Task: estimate the PBE result for BaGa₂ (P4/nmm, tetragonal) (remark: doubtful: it includes the strain energy of another functional's geometry).
Answer: formation energy -0.5 eV per atom

Q: What does PET-OMAD-S (machine-learned potential) give for HfN₃TiW (P3m1, trigonal) (remark: without LO-TO splitting)?
A: The highest zone-center phonon is 581 cm⁻¹.